Calculated properties

Within GGA-PBEsol, SeICl (R-3, No. 148) is found to have an electron effective mass of 1.05 m0.
Cd4Zn3Se7 (Imm2) was studied in GGA-PBE, where its electron effective mass equals 0.07 m0.